Simulation summary

BaAgGe [P4/nmm, #129] by r2SCAN -> formation energy from the elements -0.38 eV atom⁻¹
CsClF$_{6}$ [R$\bar{3}$, #148] by LDA -> wavenumber of the lowest-lying optical phonon at the Brillouin zone centre (negative if imaginary) 91.28 1/cm